First-principles data

formula  symmetry  theory  result
alpha-CoV2O6  C2/m  r2SCAN  formation enthalpy -2.24 eV atom⁻¹
MnCoB₈  No. 10  r2SCAN  largest site-resolved magnetic moment 0.79 μ_B; magnetisation μ_0M 0.29 T; magnitude of the spin polarization at the Fermi level 25 %; FM stabilisation energy against the most favourable competing order 8 meV per magnetic atom
Li4MgSe3  Imm2  HSE06  magnetization M 0.00 Bohr magnetons per atom
ThURh₆  No. 225  PBE  magnetization M 0.00 Bohr magnetons per atom